According to HSE06 hybrid DFT, In2Al2NSb3 [P3m1] has a formation energy of 0.07 eV/atom.